Computed values

Task: estimate the DFT-PBEsol result for BaSrRu2O6 (barium strontium ruthenium oxide) (Amm2).
Answer: formation energy -1.8 eV per atom

Q: What does SCAN give for palladium diselenide (Pbca) (remark: doubtful: it includes the strain energy of another functional's geometry)?
A: The formation energy is -0.3 eV per atom.

Q: What does DFT (LDA) give for Al6N5As (P3m1) (remark: doubtful: it includes the strain energy of another functional's geometry)?
A: The formation energy is -1.3 eV per atom.

Q: What does DFT-PBEsol give for Co2AgCu2 intermetallic (R-3m)?
A: The formation energy is 0.2 eV per atom.

Task: estimate the DFT (r2SCAN) result for Ge3C (P3m1).
Answer: formation energy 0.6 eV per atom

Task: estimate the SevenNet-l3i5 (machine-learned potential) result for Si4SSe7 (C2).
Answer: formation energy -0.5 eV per atom

Task: estimate the DFT (LDA) result for TlNaO (P4/nmm).
Answer: formation energy -0.8 eV per atom

Task: estimate the DFT-PBEsol result for A15 V3Sb (Pm-3n) (remark: doubtful: it includes the strain energy of another functional's geometry).
Answer: formation energy -0.3 eV per atom

Q: What does DFT (r2SCAN) give for TlAu7O4 (thallium gold oxide) (C2/m)?
A: The formation energy is -0.1 eV per atom.

Task: estimate the DFT-PBE result for SrMnS3 (P63mc).
Answer: formation energy -1.1 eV per atom

Task: estimate the PBE+D3 result for Li2Be2CS (P4mm) (remark: doubtful: it includes the strain energy of another functional's geometry).
Answer: formation energy -0.5 eV per atom

Q: What does DFT (r2SCAN) give for KLaHf2O6 (Fm-3m) (remark: doubtful: it includes the strain energy of another functional's geometry)?
A: The formation energy is -3.6 eV per atom.

Task: estimate the rSCAN result for AlPb2TaO6 (aluminum lead tantalum oxide) (Fm-3m) (remark: doubtful: it includes the strain energy of another functional's geometry).
Answer: formation energy -2.5 eV per atom

Task: estimate the DFT-PBE result for La2FeCoSi2 (P-4m2) (remark: doubtful: it includes the strain energy of another functional's geometry).
Answer: formation energy -0.6 eV per atom

Task: estimate the DFT-PBEsol result for GaVC2 (gallium vanadium carbide) (R3m) (remark: doubtful).
Answer: formation energy 0.5 eV per atom

Q: What does DFT-PBEsol give for PbAl2ZrO6 (lead aluminum zirconium oxide) (P4/mmm)?
A: The formation energy is -2.6 eV per atom.

Q: What does DFT (r2SCAN) give for Cs2MoCdF6 (cesium molybdenum cadmium fluoride) (Fm-3m) (remark: doubtful)?
A: The formation energy is -2.6 eV per atom.

Task: estimate the PET-OMat-S (machine-learned potential) result for ScAl3C3 (P63/mmc).
Answer: formation energy -0.4 eV per atom

Task: estimate the DFT-PBEsol result for CaCdGe (calcium cadmium germanide) (P-62m).
Answer: formation energy -0.5 eV per atom

Q: What does MACE-MPA-0+D3(BJ) (machine-learned potential) give for YOBiS2 (P4/nmm)?
A: The formation energy is -1.9 eV per atom.

Task: estimate the DFT-PBEsol result for In2B3P5 (Imm2).
Answer: formation energy 0.0 eV per atom

Q: What does revPBE+D3(BJ) give for antifluorite magnesium germanide (Fm-3m)?
A: The formation energy is -0.3 eV per atom.
Measurements on it find a formation enthalpy of -115.2 kJ/mol (cubic, 298 K).

Task: estimate the PBE+D3(BJ) result for BiSbTe3 (Cm) (Cm chemical order, 48% hetero-pairs).
Answer: formation energy -0.2 eV per atom

Q: What does DFT (r2SCAN) give for Ba3ZrTi2O9 (barium zirconium titanium oxide) (P4mm)?
A: The formation energy is -3.5 eV per atom.